compound; space group; case; functional; result
CuNiAl; Imma; -; PET-OMat-S (machine-learned potential); "GH 54.50 GPa; E_Hill 145.1 GPa; Voigt-Reuss-Hill Poisson ratio ν_VRH 0.331; speed of sound (longitudinal, polycrystalline) 5.750 km s⁻¹; vt (polycrystal) 2.889 km s⁻¹; elastic-constant Debye temperature TD 414.0 K"
SnHfSe2Te2; C2/m; -; HSE06+D3(BJ); ΔEf -0.73 eV/atom
RbHI2; I4/mcm; on the lattice of CsHI2; DFT (r2SCAN); computed band gap Eg 4.27 eV
SnK4GeSe2Te2; Pm; -; PET-MAD-S 1.6 (machine-learned potential); "frequency of the highest optical mode at Γ in the computed cell 245.1 cm-1; energy relative to the composition-weighted average of K2SnSeTe and K2GeSeTe in their P21/m forms -2.027 meV atom⁻¹"
SnIn2S; I-42d; +1.5% biaxial strain in the (001) plane, other dimensions held; DFT-PBEsol; lowest optical phonon frequency at Γ (imaginary shown as negative) 39.51 cm-1
Zr8CN; Fm-3m; -; OFR2; ΔEf -0.57 eV/atom
HgMgTe2; Pmn21; -; DFT (r2SCAN); ΔEf -0.55 eV/atom
WRuNi2; I-4m2; -; HSE12s; volume 12.3 Å3/atom